First-principles data

With r²SCAN+rVV10, we obtain for the band of the symmetric Si-C stretch of CH3 bonded to Si (mixed with the symmetric Si-O stretch of O bonded to two Si; one mode per cell) at the reacting site before the step O-SiMe3* + SiH2Cl2 → O-SiH2Cl* + SiMe3Cl (earlier: SiMe3(NMe2) binds at O-H and loses NMe2 as HNMe2) on α-cristobalite SiO2(101) with a single-silanol density of 4.9 nm⁻² (in-plane cell area of 1.6 nm²) (remark: not checked against measurements; less sure, as it couples to atoms that were held) an infrared intensity per cell for polarization perpendicular to the surface of 6.4 km/mol.